## TaCo2Ru [P4/mmm]
RPA@r2SCAN results
ΔE_mix vs. Pm-3m TaCo3 and Pm-3m TaRu3: -9.683 meV per atom